Q: What does TM give for orthorhombic Sc$_{3}$Ag$_{2}$RhGe$_{3}$ (space group Amm2) (remark: doubtful: it includes the strain energy of another functional's geometry)?
A: The energy of mixing from ScRhGe and ScAgGe in the P-62m structure is 27.62 meV/atom.